First-principles data

CaIrIn (P-62m) was studied in r²SCAN, where its reflectance at a wavelength of 450 nm equals 60 %, its reflectance at a wavelength of 550 nm equals 62 %, its reflectance at a wavelength of 633 nm equals 59 % and its reflectance at a wavelength of 650 nm equals 59 %.
Within r2SCAN+U, Ca2HfVO6 (C2/m) is found to have a V/N of 11.8 Å³ per atom.